First-principles data

## NaGaTe₂ (P4̄m2), (001) plane strained biaxially by -0.5%
r2SCAN results
volume: 33.9 A^3/atom

## RuFe₂Al₃ (P4/mmm)
r2SCAN results
remark: doubtful: it relaxed to a cell whose proportions differ from the given one's by over 8%
volume: 12.9 A^3/atom

## Y₆AsP₄Bi (C2/m), +1.6% strain applied along the [001] axis
r2SCAN results
volume: 24.8 A^3/atom

## La₆GaPb₂ (Amm2)
HSE06 results
volume: 32.9 A^3/atom

## La₂YBiTe₂ (Imm2)
HSE06 results
volume: 33.0 A^3/atom

## BaCaSn₂O₆ (R32)
HSE06 results
volume: 13.4 A^3/atom

## LaPdSi₂ (Cmcm), (001) plane strained biaxially by +2.25%
r2SCAN results
volume: 20.2 A^3/atom

## MgPd₅In₂ (I4/mmm)
r2SCAN results
volume: 16.4 A^3/atom